Computed values

With PBE, we obtain for the point defect Hf_{Ti} (next to 3 C and 3 N) in Ti3CN2 (P-3m1) (x_Hf = 16.7%) a DOS within ~0.4 eV of E_F of 0.366 states/eV per atom.
Calculations on PdPtSi (I-4m2) with PBEsol yield a DOS within ~0.4 eV of E_F of 0.414 states/eV per atom.
Calculations on the point defect O_{N} in Ta2CN (P3m1) (11.1% O doping, -3% biaxial strain in the (0001) plane) with LDA yield a DOS within ~0.4 eV of E_F of 0.497 states/eV per atom.
Calculations on a neutral Si vacancy (site 1 of 8) in Pt3Ni5Si8 (Pm) (32-atom cell) with r²SCAN yield a DOS within ~0.4 eV of E_F of 0.278 states/eV per atom.